Computed values

W3VS8 (Pmm2), +0.8% uniaxial strain along [100]
functional: PBE+D3(BJ)
largest V–ligand distance in the first coordination shell: 2.361 angstrom
mean transverse normal strain: -0.134 %

V2GeO4F2 (Pnma), +2% biaxial strain in the (100) plane
functional: r²SCAN
largest V–ligand distance in the first coordination shell: 2.032 angstrom
lattice strain Δd/d_0 of the (100) planes: -2.683 %